Calculations on Sn transport along the (11-21)/[1-100] symmetric tilt grain boundary in hexagonal close-packed Ru with DFT-r2SCAN (remark: this method missed its lab check) yield a ΔE_sub of Sn relative to the most stable Sn state there of 0.00 eV and an energy of the Sn–vacancy pair on the Ru lattice sites above the Sn ground-state configuration there of 1.27 eV.